First-principles data

ZnO(10-10) (P6$_3$mc) grown on RbNdO$_2$(0001) (R-3m); r2SCAN+rVV10; work of separation per unit area 0.45 J m-2; minimum distance across the interface d$_{min}$ 2.83 Å; dipole-induced potential shift at the interface 2.99 eV
Pnnm CrB4(001) on Pnma YScO3(110); r2SCAN+rVV10 (remark: this method failed a lab check: work of separation); work of separation per unit area 1.89 J m-2
PtS(112) (P4$_2$/mmc) grown on Sr$_2$Ge(001) (Pnma); r2SCAN+rVV10; work of separation per unit area 2.17 J m-2; minimum distance across the interface d$_{min}$ 2.49 Å; dipole-induced potential shift at the interface 2.83 eV
Pm-3m Cu3Au(111) on P63/mmc ZrNi3(0001); r2SCAN+rVV10; work of separation per unit area 3.85 J m-2; minimum distance across the interface d$_{min}$ 2.54 Å; CPD 0.31 eV
I41/amd TiO2(112) on I-42d ZnGeP2(100); r2SCAN+rVV10; work of separation per unit area 0.67 J m-2; minimum distance across the interface d$_{min}$ 2.00 Å; dipole-induced potential shift at the interface 0.63 eV
La$_2$Hf$_2$O$_7$(110) (Fd-3m) grown on PbSe(110) (Fm-3m); r2SCAN+rVV10; work of separation per unit area 0.43 J m-2; minimum distance across the interface d$_{min}$ 2.33 Å; dipole-induced potential shift at the interface -0.49 eV
P6/mmm TiB2(10-12) on Fm-3m TaC(100); r2SCAN+rVV10; work of separation per unit area 4.16 J m-2; minimum distance across the interface d$_{min}$ 1.63 Å; CPD -0.16 eV
BaO$_2$(001) (I4/mmm) grown on Cu$_2$CdSnS$_4$(001) (I-42m); r2SCAN+rVV10; work of separation per unit area 0.50 J m-2; minimum distance across the interface d$_{min}$ 2.19 Å; dipole-induced potential shift at the interface -0.89 eV
BiVO$_4$(010) (Pbcn) grown on GaP(110) (F-43m); r2SCAN+rVV10; work of separation per unit area 0.56 J m-2; minimum distance across the interface d$_{min}$ 1.92 Å; dipole-induced potential shift at the interface -0.23 eV
CrN(100) (Fm-3m) grown on YCuS$_2$(100) (Pnma); r2SCAN+rVV10; work of separation per unit area 0.85 J m-2; minimum distance across the interface d$_{min}$ 2.34 Å; dipole-induced potential shift at the interface -1.03 eV
MoN(10−11) with a Rh(001) overlayer; r2SCAN+rVV10; interface separation energy 4.37 J m-2; work of adhesion W$_{ad}$ (at most 2γ_metal) 4.37 J m-2; θ$_c$ 65 °; interface spacing 1.89 Å
R-3m Sb2Te3(0001) on R-3c Al2O3(0001); r2SCAN+rVV10; work of separation per unit area 0.42 J m-2; minimum distance across the interface d$_{min}$ 3.00 Å; dipole-induced potential shift at the interface -0.72 eV
V$_3$B$_4$(112) (Immm) grown on Cs$_2$O(0001) (R-3m); r2SCAN+rVV10 (remark: this method failed a lab check: work of separation); work of separation per unit area 0.63 J m-2
TaN-terminated ε-TaN-structured TaN(0001) with a Ru(0001) overlayer; r2SCAN+rVV10; interface separation energy 3.08 J m-2; work of adhesion W$_{ad}$ (at most 2γ_metal) 3.08 J m-2; θ$_c$ 93 °; interface spacing 2.01 Å
ScPd$_3$(100) (Pm-3m) grown on RuS$_2$(100) (Pa-3); r2SCAN+rVV10 (remark: this method failed a lab check: work of separation); work of separation per unit area 2.46 J m-2
Co(0001) on YPO4(100) (zircon structure); r2SCAN+rVV10 (remark: this method failed a lab check: a work of adhesion's change between two substrates); interface separation energy 0.91 J m-2; work of adhesion W$_{ad}$ (at most 2γ_metal) 0.91 J m-2; θ$_c$ 130 °
quartz-structured SiO$_2$(0001) with a Rh(001) overlayer; r2SCAN+rVV10 (remark: this method failed a lab check: a work of adhesion's change between two substrates); interface separation energy 0.38 J m-2; work of adhesion W$_{ad}$ (at most 2γ_metal) 0.38 J m-2; θ$_c$ 151 °
P63/mmc Ti2AlN(0001) on P63/mmc SrAgP(0001); r2SCAN+rVV10 (remark: this method failed a lab check: work of separation); work of separation per unit area 3.02 J m-2
PtSi(100) (Pnma) grown on TiRu(100) (Pm-3m); r2SCAN+rVV10; work of separation per unit area 4.42 J m-2; minimum distance across the interface d$_{min}$ 2.33 Å; CPD 0.96 eV
AgMg(110) on W2B(101) (CuAl2 structure); r2SCAN+rVV10; interface separation energy 3.02 J m-2; work of adhesion W$_{ad}$ (at most 2γ_metal) 2.18 J m-2; θ$_c$ 0 °; interface spacing 2.02 Å
KLaTe$_2$(10-11) (R-3m) grown on LiTaO$_3$(11-20) (R3c); r2SCAN+rVV10; work of separation per unit area 0.96 J m-2; minimum distance across the interface d$_{min}$ 2.29 Å; dipole-induced potential shift at the interface -0.11 eV
Ca$_2$Si(001) (Pnma) grown on SrWO$_4$(112) (I4$_1$/a); r2SCAN+rVV10; work of separation per unit area 1.13 J m-2; minimum distance across the interface d$_{min}$ 2.25 Å; dipole-induced potential shift at the interface -0.10 eV
Sc$_2$Te$_3$(001) (Fddd) grown on SnF$_4$(001) (I4/mmm); r2SCAN+rVV10; work of separation per unit area 0.60 J m-2; minimum distance across the interface d$_{min}$ 1.85 Å; dipole-induced potential shift at the interface -2.15 eV
P63/mmc NiAs(10-10) on F-43m InP(110); r2SCAN+rVV10 (remark: this method failed a lab check: work of separation); work of separation per unit area 0.97 J m-2
P-4m2 HgCdTe2(001) [zincblende (100)] on P63mc CdS(10-10); r2SCAN+rVV10; work of separation per unit area 0.36 J m-2; minimum distance across the interface d$_{min}$ 2.69 Å; dipole-induced potential shift at the interface -0.74 eV
bilayer LaGeI; r2SCAN+rVV10; separation energy per unit area 0.219 J m-2; tangential stiffness 9.2 GPa/nm; gap between the layers' outermost nuclei 3.373 Å
Th(100) (Fm-3m) grown on In$_4$Se$_3$(100) (Pnnm); r2SCAN+rVV10 (remark: this method failed a lab check: work of separation); work of separation per unit area 2.27 J m-2
Pmc21 AlGaN2(010) [wurtzite (10-10)] on Cmc21 Si2N2O(110); r2SCAN+rVV10; work of separation per unit area 1.63 J m-2; minimum distance across the interface d$_{min}$ 1.76 Å; dipole-induced potential shift at the interface -0.52 eV
MoN(0001) with an Au(111) overlayer; r2SCAN+rVV10; interface separation energy 1.87 J m-2; work of adhesion W$_{ad}$ (at most 2γ_metal) 1.87 J m-2; interface spacing 1.73 Å
BiVO$_4$(010) (Pbcn) grown on BeS(110) (F-43m); r2SCAN+rVV10; work of separation per unit area 0.85 J m-2; minimum distance across the interface d$_{min}$ 1.61 Å; dipole-induced potential shift at the interface -0.66 eV
Ba$_2$ZrO$_4$(001) (I4/mmm) grown on AlSb(110) (F-43m); r2SCAN+rVV10; work of separation per unit area 0.77 J m-2; minimum distance across the interface d$_{min}$ 1.77 Å; dipole-induced potential shift at the interface -3.20 eV
Ba$_2$NF(10-14) (R-3m) grown on SrTiO$_3$(100) (Pm-3m); r2SCAN+rVV10; work of separation per unit area 3.00 J m-2; minimum distance across the interface d$_{min}$ 1.84 Å; dipole-induced potential shift at the interface -2.67 eV